DFT results

optB86b-vdW run on GaAlB2N4 [Amm2], -1.5% biaxial strain in the (001) plane finished: strain energy = 5.918 meV atom⁻¹, mean in-plane normal stress in the tension-positive convention = -7.471 GPa
PET-OMAD-S (machine-learned potential) run on wurtzite CdS [P63mc], +1% uniaxial strain along [11-20] finished: strain energy = 0.374 meV atom⁻¹, uniaxial stress (tension positive) = 0.479 GPa
PBEsol run on yttrium oxyorthogermanate [Cmc2_1], ε_biax = +1% in the (001) plane finished: strain energy = 1.916 meV atom⁻¹, mean in-plane normal stress in the tension-positive convention = 2.281 GPa
optB88-vdW run on half-Heusler ZrPdSn, ε_biax = -1% in the (111) plane finished: strain energy = 3.029 meV atom⁻¹, mean in-plane normal stress in the tension-positive convention = -2.281 GPa
r²SCAN run on silicon(IV) oxide [P2_1/c], ε_biax = -2.4% in the (001) plane finished: strain energy = 0.932 meV atom⁻¹, mean in-plane normal stress in the tension-positive convention = -0.669 GPa
rVV10 run on 3R-tungsten(IV) sulfide, [11-20], [1-100] shear strain component = +2.4% finished: strain energy = 2.891 meV atom⁻¹, shearing stress = 2.078 GPa
r²SCAN+rVV10 run on Na2LaScSeS3 [Pm], ε_biax = +1% in the (010) plane finished: strain energy = 1.395 meV atom⁻¹, mean in-plane normal stress in the tension-positive convention = 0.946 GPa
PBEsol run on 3R beta-CuCNS [R3m], -1% uniaxial strain along [11-20] finished: strain energy = 0.214 meV atom⁻¹, uniaxial stress (tension positive) = -0.398 GPa
PET-OMat-S (machine-learned potential) run on ScInSe2 [P6_3/mmc], ε_biax = -2% in the (0001) plane finished: strain energy = 5.065 meV atom⁻¹, mean in-plane normal stress in the tension-positive convention = -1.623 GPa
PBEsol run on InGa3P2Sb2 [P-4m2], -3% biaxial strain in the (001) plane, other dimensions held finished: strain energy = 21.30 meV atom⁻¹, mean in-plane normal stress in the tension-positive convention = -4.803 GPa
PET-OMAD-S+D3(BJ) (machine-learned potential) run on PbBrI [R-3m], ε_biax = +2% in the (0001) plane finished: strain energy = 1.709 meV atom⁻¹, mean in-plane normal stress in the tension-positive convention = 0.387 GPa
PBEsol run on CuBS2 [I-42d], +1% uniaxial strain along [110], other dimensions held finished: strain energy = 1.030 meV atom⁻¹, uniaxial stress (tension positive) = 2.373 GPa